First-principles data

We ran r2SCAN-L on Sn_Ga (next to 8 Ga and 4 La) in tetragonal LaScGa6 (P4/mmm) (1 in 24) and found that its density of states within about 0.4 eV of the Fermi level is 0.434 states/eV per atom.